{"compound": "monoclinic (P21/c) ZrO2 with La on 6.25% and Y on 6.25% of cation sites and compensating vacancies on 3.12% of O sites", "system": "fully relaxed, single Zr28La2Y2O62 SQS", "method": "PBEsol", "remark": "not checked against measurements", "mean optical permittivity": 5.16}
{"compound": "aminated monoclinic HfO2(001), with 3.8 bridging NH2 and 3.8 bridging OH per nm²", "system": "C atom (bonded to 2 H, C and S) of intact adsorbed EtSH, coverage 0.95 per nm²", "method": "PBEsol ΔSCF on r2SCAN+rVV10 geometries", "remark": "not checked against measurements; the surface is metastable, as it has a lower form", "core-level C 1s binding-energy shift (relative to C bonded to 2 H, C and S in gaseous EtSH) [eV]": -0.96}
{"compound": "InGaZnO4 in a low-density amorphous state at 5.53 g/cm³", "system": "O atom (neighbours Ga at 1.91 Å (which has 4 O), Zn at 1.98 Å (4 O), Zn at 2.06 Å (4 O), In at 2.27 Å (5 O); 2.33 Å from the defect) at an O vacancy (charge +2; the missing O was bonded to 1 Ga and 2 Zn; nearest metals Zn at 2.2 Å, Ga at 2.3 Å, Zn at 2.5 Å, Zn at 3.1 Å and Ga at 3.7 Å), convolved with a 1 eV broadening function, energies calibrated on the observed peak of ZnO", "method": "LAK with a full core hole on r2SCAN geometries", "remark": "not checked against measurements; a learned potential made the glass", "peak cross-section of the O K-edge absorption (1st of 2 peaks) [Mb]": 1.40, "peak cross-section of the O K-edge absorption (2nd of 2 peaks) [Mb]": 0.35}
{"compound": "the gas-phase ion-pair formation e⁻ + GaF(NH2) → GaF⁺ + NH2⁻ + e⁻", "method": "PBE0-D3(BJ)//ωB97X-D3(BJ)", "remark": "not checked against measurements", "thermochemical threshold energy at 0 K [eV]": 11.16}
{"compound": "SiO2 on the {0001} faces of 4H-SiC (structural model 3)", "system": "O atom (bonded to 2 Si at 1.60 to 1.67 Å with an angle of 148°; 3.4 Å from the defect's centre; 1.6 Å into the amorphous SiO2 from the interface at the C face (000-1) of 4H-SiC) at interstitial C (charge -1; spin moment 1 μB; 0.4 Å into the amorphous SiO2 from the interface at the C face (000-1) of 4H-SiC) in a stack", "method": "PBEsol ΔSCF on HSE06 geometries", "remark": "atoms' shifts narrowly missed their lab check; one small model of the interface; a lower structure may be missing", "initial-state part of the O 1s shift (relative to the same atom without the defect) [eV]": -1.07, "final-state (screening) part of the O 1s shift (relative to the same atom without the defect) [eV]": -0.18}
{"compound": "elementary step SiH3Cl* → SiH2Cl* + H* on Si-terminated MoSi2(10-11) (hexagonal phase)", "method": "RPBE//rev-vdW-DF2", "remark": "not checked against measurements; a pose with a barely broken bond is lower", "reaction energy (each species adsorbed separately) [eV]": -0.57}
{"compound": "Al/Ta co-substituted rutile TiO2 (1 Al and 1 Ta per 8 f.u., each replacing one Ti)", "system": "lowest-energy ordering identified, epitaxial (110) film strained biaxially by +2%, P1, parent rutile axes with a ≤ b, single-domain state at T = 0 K, strain held fixed", "method": "PBEsol", "remark": "the same calculation in r2SCAN+rVV10 missed its lab check; for one orientation of the dopants; the cell is polar, so this may be a frozen ferroelectric's response; undoped rutile TiO2 comes out much too soft", "lowest principal static permittivity": 110, "middle principal static permittivity": 165, "highest principal static permittivity": 225}
{"compound": "OSG network (SiCOH) of composition Si30C10O55H30 with a third as many CH3 groups as silicon atoms", "system": "one NO molecule, bottleneck of one cell, d(center–nearest atom) = 1.45 Å in the unperturbed host, guest–host d_min = 2.37 Å for N···H", "method": "r2SCAN on r2SCAN+rVV10 geometries", "remark": "not checked against measurements; the glass is a bond-switching model; the search can miss sites where the gas takes an electron or reacts", "barrier to permeation (highest point of the easiest path through the glass, relative to the free gas) [eV]": 0.57}
{"compound": "SiO2/Si(110)", "system": "O atom (bonded to 2 Si at 1.59 to 1.72 Å with an angle of 130°; 2.3 Å from the defect's centre; 1.2 Å into the amorphous SiO2 from the interface) at interstitial H (charge -1; 0.1 Å into the Si from the interface) in a stack", "method": "r2SCAN ΔSCF on HSE06 geometries", "remark": "atoms' shifts narrowly missed their lab check; one small model of the interface", "core-level O 1s binding-energy shift (relative to the mean line inside the amorphous SiO2 without the defect) [eV]": -2.29}
{"compound": "ZnTe", "system": "Y_Zn defect", "method": "r2SCAN+rVV10 with HSE06 band edges", "remark": "the carriers may be the host's own; spin-orbit coupling matters here, and is left out; less sure for a partly filled d or f shell; this method missed its lab check", "transition level above valence band (+1/-1) [eV]": 2.06, "transition level below conduction band (+1/-1) [eV]": 0.27}
{"compound": "RuAl", "space_group": "Pm-3m", "system": "vacancy-mediated Ti diffusion, on the Al sublattice, in a pair with one Al vacancy", "method": "RPBE on r2SCAN geometries", "remark": "the same calculation in r2SCAN missed its lab check; the vacancy wasn't relaxed in its final electronic state", "activation energy of diffusion at a fixed vacancy concentration [eV]": 3.12}
{"compound": "amorphous mixed oxide of indium, gallium and zinc in the atomic proportions 2:1:3", "system": "O atom (bonded to 1 In and 2 Zn; 3.72 Å from the defect) at interstitial H (charge -1; as a hydroxyl; nearest metals Zn at 2.4 Å, Zn at 2.6 Å, In at 2.7 Å, In at 2.7 Å and Zn at 2.8 Å)", "method": "HSE06 on r2SCAN geometries", "remark": "such values missed their lab check; a learned potential made the glass; it may ionize in a larger cell; metals trap two of the electrons, and in HSE06 such forms are almost never as stable as charge +1; includes a lasting rearrangement of the glass", "quadrupole coupling C_Q of ¹⁷O [MHz]": 4.47}